CoNi2Zn in #123 / PET-OMat-S (machine-learned potential) / mean atomic volume 11 Å³ per atom